According to TASK, a Si dangling bond (backed by three Si, a model of the Pb1 centre) near the interface of SiO2 on Si(001) (0.7 Å into the Si from interface 2) (remark: one site in one model; the same calculation in HSE06 failed its lab check) has an effective correlation energy U_eff at charge state 0 of 1.20 eV.
According to rev-vdW-DF2//r²SCAN+rVV10, the reaction 1/2 H2(g) → H(surface) on H-covered Si(111) at 15.6 H atoms/nm², starting from the clean (2×2) reconstruction with adatoms and rest atoms (1.53 nm² cell) (remark: r2SCAN+rVV10 missed its lab check on metals; a rebuilt layer, which a real surface needn't reach) has a cumulative average reaction energy up to this coverage, starting from zero of -0.44 eV and a mean differential reaction energy over the coverage step from 11.7 per nm² to this coverage of 0.14 eV.
At the B2GP-PLYP-D3(BJ)//ωB97X-D3(BJ) level, gaseous Te(SiMe3)⁺ (triplet, cation of: (trimethylsilyl)tellurium) (remark: the singlet is spin-contaminated, so the true gap is probably about twice this) shows a ΔE_elec(singlet − triplet) of 0.37 eV.
According to LAK on r²SCAN geometries, an O atom (bonded to 3 In and 1 Zn at 2.07 to 2.17 Å) in melt-quenched amorphous InGaZnO4 (quench rate 270 K/ps) (defect-free, quenched sample 5) (remark: such values missed their lab check; a learned potential made the glass) has a ¹⁷O QCC (C_Q) of 1.48 MHz.
According to harmonic transition-state theory on RPBE//rev-vdW-DF2, the dissociation of adsorbed CCCHCC to adsorbed CHCC and C2 on Sc/Si-terminated ScSi(010) (c < a < b setting) has a log10 of the rate constant of the forward reaction in s⁻¹ at 200 °C of -0.4, a log10 of the rate constant of the forward reaction in s⁻¹ at 300 °C of 2.0 and a log10 of the rate constant of the forward reaction in s⁻¹ at 400 °C of 3.7.
At the RPBE//rev-vdW-DF2 level, the H-elimination step cyclo[CH(SiH2)CHCHCHCH]* → cyclo[CH(SiH)CHCHCHCH]* + H* on a CoSi2(110) slab with Co/Si termination (remark: not checked against measurements) shows a ΔE_rxn (species adsorbed separately) of 0.35 eV.
According to BEEF-vdW + harmonic transition-state theory on rescaled rev-vdW-DF2 geometries and vibrations, inward migration of atomic oxygen at the (110) surface of rhodium (1.6 O atoms/nm², from its most stable site on the surface to that up to 2.15 Å deep) has a log10 k (k in s⁻¹) at 200 °C of -24.7, a log10 k (k in s⁻¹) at 300 °C of -18.2 and a log10 k (k in s⁻¹) at 400 °C of -13.6.
At the PBEsol ΔSCF on HSE06 geometries level, an O atom (bonded to 2 Si at 1.60 to 1.61 Å with an angle of 131°; 4.4 Å from the defect's centre; 2.0 Å into the amorphous SiO2 from the interface) at an O vacancy (charge +2; 0.7 Å into the amorphous SiO2 from the interface) in a stack of o-Hf0.5Zr0.5O2(100)/a-SiO2 heterostructure (remark: atoms' shifts narrowly missed their lab check; one small model of the interface; the alloy is an ordered stand-in; atoms move off their sites) shows an O 1s ΔBE, final-state part (with defect minus without, same atom) of 0.89 eV.
At the r²SCAN+rVV10 level, a freestanding Hf0.5Zr0.5O2 membrane with (111) faces and 5 cation layers, derived from the monoclinic P21/c polymorph (Hf and Zr in alternate planes, at +1.5% biaxial strain, bare) (remark: the same calculation in HSE06 missed its lab check; the k-mesh can miss a band edge) shows an E_vac − E_VBM(bulk) averaged over both surfaces of 7.14 eV.
At the DFT (r2SCAN) level, wurtzite ZnO containing 33.3 at.% magnesium relative to total cations ((0001) film at -3% biaxial strain, one quasi-random Zn32Mg16O48 cell, single domain) (remark: the same calculation in r2SCAN+rVV10 missed its lab check) shows an effective thin-film piezoelectric coefficient d33,f (substrate-clamped, along the surface normal) of 3.75 pm/V.
According to PW6B95-D3(BJ)//ωB97X-D3(BJ), the gas-phase reaction SiCl3(CH2CH2CH3) + Si(NH2)(OSiH3)3 → SiCl2(NH2)(CH2CH2CH3) + SiCl(OSiH3)3 (second reactant: a molecular model of an amino group on oxide; surface modeled: silicon oxynitride) (remark: not checked against measurements) has a H(products) − H(reactants) at 298 K of -2.1 kJ mol⁻¹.
At the ωB97X-D3(BJ) level, gaseous V(OH)4⁻ (triplet, anion of: tetrahydroxovanadium) shows a centre-to-ligand V–O distance of 1.902 angstrom, a smallest O–V–O bond angle of 104 deg and a widest O–V–O angle of 121 deg.
At the PBEsol (partly with r²SCAN force constants) + T-matrix and Boltzmann transport level, the Si_i defect in c-BP (neutral) (remark: the same calculation in r2SCAN missed its lab check; from a small supercell, whose images affect the defect strongly) shows a n_defect for a 10% reduction in κL at 300 K of 1.8e+18 per cm³ and a n_defect for a 50% reduction in κL at 300 K of 3.5e+19 per cm³.
At the hybrid DFT (HSE06) level, Ga on B's site next to a vacancy of B in BN (space group F-43m) (in the lowest form on its migration path) (remark: not checked against measurements) shows a lowest of the three principal elastic dipole components, charge -3, Fermi level pinned to the VBM (positive = lattice dilation) of 24.4 eV, an elastic dipole tensor, middle principal component, q = -3, EF at VBM, positive if the defect expands the lattice of 35.9 eV and a highest principal component of the elastic dipole tensor, P_max (charge state -3, Fermi level at the valence band maximum, positive for expansion of the host) of 40.0 eV.
At the PBEsol + defect scattering theory level, off-center Ni on Sc's site in Al3Sc (space group Pm-3m) (remark: not checked against measurements) shows a Δρ0/c in the dilute limit of 19.8 μΩ cm per at.%.
At the rev-vdW-DF2 level, the reaction Al(N(CH3)2)2(Cp)* → Al(N(CH3)2)(Cp)* + N(CH3)2* on Al-terminated Al3Ta(110) (remark: this method puts whole depositions too far uphill) shows a ΔE_rxn (species adsorbed separately) of -0.04 eV.
At the rev-vdW-DF2 level, Ti(C6H6)2 on the γ-TiAl(110) surface terminated by Al (remark: this method missed its lab check) shows a binding energy to the surface (negative if bound) of -0.73 eV and a formation energy (reference species: Ti(s), CH4(g), H2(g)) of 11.88 eV.
At the r²SCAN+rVV10 level, a freestanding (100)-oriented HfO2 thin film 6 cation layers thick, cut from the ferroelectric orthorhombic Pca2_1 phase (polar axis c, with 1 HF taken up on each face per 25 Å² cell) (remark: not checked against measurements) shows a mean cation–OH bond distance for 2-fold coordinated OH at the surface of 2.15 angstrom and an average net charge from Bader analysis of surface OH attached to 2 metal centers of -0.68 e.
At the scalar-relativistic ωB97M-V level, the Mo + Os system (two neutral atoms in free space) (lowest electronic state found, relative to the separate atoms) (remark: not checked against measurements) shows an E_int at R = 0.35 Å of 10659.2 eV, an E_int at R = 0.4 Å of 7308.6 eV, an E_int at R = 0.45 Å of 5097.7 eV, an E_int at R = 0.5 Å of 3596.3 eV, an E_int at R = 0.6 Å of 1923.5 eV and an E_int at R = 0.7 Å of 1103.0 eV.
At the HSE06 ΔSCF on r²SCAN geometries level, the Si_C–V_C pair in C (space group Fd-3m) (charge -2, atom: Si with 6 C at 1.95 to 1.96 Å, part of the defect) (remark: such values missed their lab check; the frozen core may make Si's shifts 10 to 20% too large) shows a Si 2p core-level shift with respect to Si_C in the 0 charge state of -1.87 eV.
According to HSE06 on r²SCAN geometries, Co diffusion via vacancies in ZrB2 (space group P6/mmm) (on Zr's site, paired with a vacancy of Zr) (remark: not checked against measurements; an upper bound; a lower path may be missing; a hybrid on so coarse a k-mesh is unreliable in a metal; activation energies built on it missed their lab check) has a migration barrier within the (001) plane of 4.61 eV.
According to ωB97M-V//ωB97X-D3(BJ), rearranged ZnCl(OAc)⁺ → Zn(OAc)⁺ + Cl (gas phase) (remark: not checked against measurements) has a dissociation energy D_0 of 2.11 eV.
According to r²SCAN+rVV10, the band of the O-H stretch of OH bonded to Si (one mode per cell) at the reacting site after the step O-H* + SiH3(NiPr2) → O-SiH3* + HNiPr2 on amorphous SiO2 surface carrying 4.1 × 10¹⁴ OH/cm² (1.5 nm² cell) (remark: such values missed their lab check in r2SCAN+rVV10; one small patch, and a learned potential made the glass; the product may have lower forms) has a harmonic wavenumber of 3753 cm⁻¹, a 0→1 transition wavenumber (Morse oscillator estimate) of 3553 cm⁻¹ and a harmonic freq. (deuterated, H → D) of 2734 cm⁻¹.
At the r²SCAN+rVV10 with HSE06 band edges level, Nb on Mo's site in 3R-MoS2 (space group R3m) (in the growth that favours it most, with chemical potentials relative to the elements of -3.17 eV for Nb and -2.47 eV for Mo) (remark: not checked against measurements) shows a defect formation energy ΔHD,q (q = -1, EF = EV) of 0.20 eV and an E_form (EF at midgap) of -0.51 eV.
At the r²SCAN + Boltzmann transport with a constant mean free path level, RhSn2 (space group I4/mcm) (r2SCAN structure) (remark: not checked against measurements) shows a Δρ⊥/ρ0 (orbital, averaged over three axes, Bλ = 100 T·nm) of 2.3 %, a Δρ⊥/ρ0 (orbital, averaged over three axes, Bλ = 1000 T·nm) of 53 %, a longitudinal Lorentz-force magnetoresistance Δρ/ρ0 (three-axis mean, B × mean free path = 100 T nm) of 1.3 % and a longitudinal Lorentz-force magnetoresistance Δρ/ρ0 (three-axis mean, B × mean free path = 1000 T nm) of 19 %.
At the HSE06 ΔSCF level, an N atom (bonded to 1 H at 1.02 Å and 3 Si at 1.79 to 1.91 Å; 3.4 Å from the defect's centre; 3.2 Å into the amorphous Si3N4 from the interface at the metal face (0001) of Al0.25Ga0.75N) at an N vacancy (charge 0; spin moment 1 μB; 3.4 Å into the amorphous Si3N4 from the interface at the metal face (0001) of Al0.25Ga0.75N) in a stack of Si3N4 on the polar faces of Al0.25Ga0.75N (remark: atoms' shifts narrowly missed their lab check; one small model of the interface; the mean of any spin-split line; includes this model's interface dipole) shows a N 1s core-level shift relative to the mean binding energy inside defect-free Al0.25Ga0.75N of 2.46 eV.
According to ωB97M-V without VV10//ωB97X-D3(BJ), gaseous GaMe2(OCH2CF3) (name: dimethyl(2,2,2-trifluoroethoxo)gallium) has a permanent dipole moment of 2.90 D.
According to optB88-vdW//r²SCAN+rVV10, pyridine adsorbed on β-Si3N4(0001) with 6.0 OH and 6.0 NH per nm² (1.50 nm² cell) (remark: not checked against measurements; the slab has a lower form) has an E_ads of the molecule (negative = bound) of -0.89 eV.
At the optB88-vdW//rev-vdW-DF2 level, cyclo[C(CH2)CCHCHCH] adsorbed on Si-terminated ZrSi2(021) (axes c < a < b) (remark: the same calculation in rev-vdW-DF2 missed its lab check) shows a ΔEf [CH4(g)/H2(g) reference] of 5.58 eV.
At the rev-vdW-DF2//r²SCAN+rVV10 level, the reaction Y* + 3 F* + 3 CH3OH(g) → Y vacancy + Y(OCH3)3(g) + 3 HF(g) at a top Y atom (originally bonded to 8 F) on YF3 (010) surface (1.66 nm² cell) (remark: r2SCAN+rVV10 missed its lab check on which materials etch) shows a ΔE_overall per atom removed of 7.29 eV.
At the RPBE//rev-vdW-DF2 level, the reaction MoCl4(g) + Si3H8(g) → MoSi2(s) + SiCl4(g) + 4 H2(g) (remark: this method missed its lab check, putting depositions too far uphill) shows a reaction energy (electronic) of -3.66 eV, a free energy of reaction, ΔGr, at 200 °C and a partial pressure of 1 bar for each gas of -4.84 eV, a free energy of reaction, ΔGr, at 300 °C and a partial pressure of 1 bar for each gas of -5.06 eV and a free energy of reaction, ΔGr, at 400 °C and a partial pressure of 1 bar for each gas of -5.28 eV.
At the DFT (r2SCAN) level, an In atom (bonded to 5 O at 2.03 to 2.43 Å) in amorphous InZnO_x (In/Zn = 5/1) (defect-free, quenched sample 1) (remark: such values missed their lab check, which had only other elements; a learned potential made the glass) shows an indium-115 quadrupolar coupling C_Q of 235 MHz and a ηQ of 0.79.